Simulation summary

According to r²SCAN, AuSn [P63/mmc] (NiAs-type structure, in shear on (0001) along [2-1-10], other stresses relaxed) (remark: past the first instability in r2SCAN) has a shortest Au-Sn distance (among the unstrained crystal's neighbours, at the highest stress) of 2.73 Å, a longest Au-Sn distance (among the unstrained crystal's neighbours, at the highest stress) of 3.19 Å, a shortest Au-Au distance (among the unstrained crystal's neighbours, at the highest stress) of 2.97 Å and a longest Au-Au distance (among the unstrained crystal's neighbours, at the highest stress) of 2.97 Å.